We ran rev-vdW-DF2 on the reaction Ir(CH2CHCHCH2)(Cp)* → Ir(CH2CHCHCH)(Cp)* + H* on Ir(100) (remark: this method puts whole depositions too far uphill) and found that its ΔE_rxn (species adsorbed separately) is -3.77 eV.

We ran r²SCAN on r²SCAN+rVV10 geometries on a C atom (in C2H6Al; bonded to 3 H and Al; C-Al 1.97 Å) of the adsorbed product of the step O-H* + AlMe3 → O-AlMe2* + CH4 on hydroxylated (001) surface of anatase TiO2 with 4.7 terminal OH groups per nm² (surface coverage 0.78 nm⁻²) (remark: the real surface's full reconstruction is left out; the product may have lower forms) and found that its ground-state q_Bader(C) is -0.76 e, its Q_Bader of C (final state, incl. core-hole charge) is -1.36 e and its adsorbate Bader electron gain in the core-hole state (overstates charge transfer) is 0.11.